Cs2AgHCl6 [P4_2/mnm, #136]; r2SCAN+rVV10; me* (∥ ab): 2.3 mₑ; conduction-band effective mass along c: 1.1 mₑ